Calculated properties

amorphous gallium zinc oxide with an atomic Ga:Zn ratio of 5:1, Ga atom (neighbours O at 1.85, 1.92, 1.92, 1.94 and 2.02 Å; nearest metal Ga at 2.88 Å; 4.95 Å from the defect) at an O vacancy with one H 2.3 Å away (charge 0; as H on metal; the missing O was bonded to 3 Ga; the metals nearest to the vacant site are Ga at 1.8 Å, Ga at 2.0 Å, Ga at 2.2 Å, Ga at 3.1 Å and Zn at 3.4 Å); HSE06 on r²SCAN geometries (remark: not checked against measurements; a learned potential made the glass; this method's Ga and In couplings were 30 to 70% too small in two measured radicals; the isotropic part lacks core polarization; this form is never the stable one in HSE06); a_iso for ⁶⁹Ga: 55.0 MHz; smallest-magnitude principal value of the ⁶⁹Ga hyperfine tensor: 53.2 MHz; ⁶⁹Ga hyperfine coupling A_yy (intermediate-magnitude principal value): 53.4 MHz; largest-magnitude principal value of the ⁶⁹Ga hyperfine tensor: 58.6 MHz
amorphous gallium zinc oxide with an atomic Ga:Zn ratio of 1:2, Ga atom (neighbours O at 1.77, 1.78 and 1.80 Å; nearest metal Zn at 3.19 Å; 2.34 Å from the defect) at an O vacancy (charge +1; the missing O was bonded to 3 Ga and 1 Zn; nearest metals Ga at 1.7 Å, Ga at 1.9 Å, Ga at 2.3 Å, Zn at 2.4 Å and Ga at 3.1 Å); LAK on r²SCAN geometries (remark: not checked against measurements; a learned potential made the glass; the isotropic part lacks core polarization; this form is never the stable one in HSE06); a_iso for ⁶⁹Ga: -29.0 MHz; smallest-magnitude principal value of the ⁶⁹Ga hyperfine tensor: -24.6 MHz; ⁶⁹Ga hyperfine coupling A_yy (intermediate-magnitude principal value): -30.6 MHz; largest-magnitude principal value of the ⁶⁹Ga hyperfine tensor: -31.9 MHz
amorphous Ga2O3, Ga atom (neighbours O at 1.85, 1.87 and 1.87 Å; nearest metal Ga at 2.66 Å; 1.19 Å from the defect) with the most spin in its sphere at an O vacancy with one H 3.0 Å away (charge 0; as H on metal; the missing O was bonded to 3 Ga; the metals nearest to the vacant site are Ga at 1.2 Å, Ga at 1.8 Å, Ga at 2.5 Å, Ga at 3.1 Å and Ga at 3.2 Å); HSE06 on r²SCAN geometries (remark: not checked against measurements; a learned potential made the glass; this method's Ga and In couplings were 30 to 70% too small in two measured radicals; the isotropic part lacks core polarization; this form is never the stable one in HSE06); a_iso for ⁶⁹Ga: 2330 MHz; smallest-magnitude principal value of the ⁶⁹Ga hyperfine tensor: 2245 MHz; ⁶⁹Ga hyperfine coupling A_yy (intermediate-magnitude principal value): 2247 MHz; largest-magnitude principal value of the ⁶⁹Ga hyperfine tensor: 2497 MHz
amorphous gallium zinc oxide with an atomic Ga:Zn ratio of 1:1, Ga atom (neighbours O at 1.86, 1.88 and 1.92 Å; nearest metal Zn at 2.77 Å; 1.89 Å from the defect) with the most spin in its sphere at an O vacancy holding one H (charge 0; as H on metal; the missing O was bonded to 1 Ga and 2 Zn; nearest metals Zn at 1.6 Å, Ga at 1.9 Å, Zn at 1.9 Å, Ga at 3.3 Å and Ga at 3.4 Å); DFT-r2SCAN (remark: not checked against measurements; a learned potential made the glass; this method's Ga and In couplings were 30 to 70% too small in two measured radicals; the isotropic part lacks core polarization; this form is never the stable one in HSE06); a_iso for ⁶⁹Ga: 3102 MHz; smallest-magnitude principal value of the ⁶⁹Ga hyperfine tensor: 3033 MHz; ⁶⁹Ga hyperfine coupling A_yy (intermediate-magnitude principal value): 3034 MHz; largest-magnitude principal value of the ⁶⁹Ga hyperfine tensor: 3240 MHz
amorphous gallium zinc oxide with an atomic Ga:Zn ratio of 2:1, Ga atom (neighbours O at 1.83, 1.90, 2.00 and 2.00 Å; nearest metal Ga at 2.83 Å; 2.13 Å from the defect) at an O vacancy (charge +1; the missing O was bonded to 3 Ga; nearest metals Ga at 1.6 Å, Ga at 2.1 Å, Ga at 2.2 Å, Ga at 3.1 Å and Zn at 3.3 Å); HSE06 on r²SCAN geometries (remark: not checked against measurements; a learned potential made the glass; this method's Ga and In couplings were 30 to 70% too small in two measured radicals; the isotropic part lacks core polarization; this form is never the stable one in HSE06); a_iso for ⁶⁹Ga: 270 MHz; smallest-magnitude principal value of the ⁶⁹Ga hyperfine tensor: 240 MHz; ⁶⁹Ga hyperfine coupling A_yy (intermediate-magnitude principal value): 241 MHz; largest-magnitude principal value of the ⁶⁹Ga hyperfine tensor: 329 MHz
amorphous indium gallium oxide with an atomic In:Ga ratio of 1:2, metal with the most spin at an O vacancy holding one H (charge 0; with one electron trapped on metals); DFT-r2SCAN (remark: not checked against measurements; a learned potential made the glass; this method's Ga and In couplings were 30 to 70% too small in two measured radicals; the isotropic part lacks core polarization; such forms are almost never the stable ones; some sites may ionize in a larger cell; some sites have a separate and much higher structure than the next lower charge's); average ⁶⁹Ga A_iso over 14 sites where that is Ga: 2445 MHz; minimum Fermi contact coupling A_iso of ⁶⁹Ga over the 14 sites where that is Ga: 1412 MHz; maximum isotropic ⁶⁹Ga HFC over 14 sites where that is Ga: 3750 MHz; ⁶⁹Ga isotropic hyperfine constant a_iso, 1σ over 14 sites where that metal is Ga: 779 MHz
a-In–Ga–Zn–O with cation ratio In:Ga:Zn = 3:1:2, Ga atom (neighbours O at 1.85, 1.86 and 1.88 Å; nearest metal Ga at 3.09 Å; 1.72 Å from the defect) with the most spin in its sphere at an O vacancy with one H 2.2 Å away (charge 0; as H on metal; the missing O was bonded to 2 In and 1 Ga; the metals nearest to the vacant site are Ga at 1.7 Å, In at 2.0 Å, In at 2.4 Å, Ga at 3.4 Å and Zn at 3.5 Å); HSE06 on r²SCAN geometries (remark: not checked against measurements; a learned potential made the glass; this method's Ga and In couplings were 30 to 70% too small in two measured radicals; the isotropic part lacks core polarization; this form is never the stable one in HSE06); a_iso for ⁶⁹Ga: 2287 MHz; smallest-magnitude principal value of the ⁶⁹Ga hyperfine tensor: 2216 MHz; ⁶⁹Ga hyperfine coupling A_yy (intermediate-magnitude principal value): 2217 MHz; largest-magnitude principal value of the ⁶⁹Ga hyperfine tensor: 2429 MHz